1. GaAl2Bi3 (Imm2), (010) surface, 13.5 Å film: r2SCAN meta-GGA electron affinity (EA) 4.07 eV
2. zinc-blende aluminum arsenide (F-43m), (110) face, film thickness 10.1 Å: DFT (PBE) electron affinity (EA) 4.51 eV; vs experiment: AlAs (zincblende, F-43m): electron affinity = 3.5 eV (298 K)
3. Al1 N6 Sc3 Y2 (C2/m), (010) face, film thickness 9.7 Å: rVV10 electron affinity (EA) 2.48 eV
4. In3PAsSb (Imm2), (100) surface, 6.5 Å film: DFT (PBE) electron affinity (EA) 4.44 eV
5. Hg2 S5 Zn3, slab cut parallel to the (11-20) plane, thickness: approx. 8 Å, indexing: ordered cell: DFT-LDA electron affinity (EA) 4.48 eV
6. SnGeO4 (Cmmm), (010) surface, 13.1 Å film: DFT (PBEsol) electron affinity (EA) 6.50 eV
7. MgO (magnesia) (Fm-3m), (001) face, film thickness 4.2 Å: WC electron affinity (EA) 1.80 eV; vs experiment: MgO (rocksalt, Fm-3m): electron affinity = 0.85 eV (300 K)
8. C1 N1 Na1 O1 (R3m), (11-20) face, film thickness 5.2 Å: HSE06@PBE electron affinity (EA) 1.21 eV
9. ZrSn2S6 (C2/m), sheet, 1 layer: HSE06@PBE electron affinity (EA) 5.30 eV
10. Al1 B1 N2 (R3m), (11-20) face, film thickness 8.5 Å: DFT (PBE) electron affinity (EA) 2.56 eV
11. Tl2O (thallous oxide) (R-3m), two-dimensional structure, 2 ML: DFT-LDA electron affinity (EA) 4.22 eV
12. AlCl3 (aluminium chloride) (C2/m), two-dimensional structure, 2 ML: DFT-LDA electron affinity (EA) 2.32 eV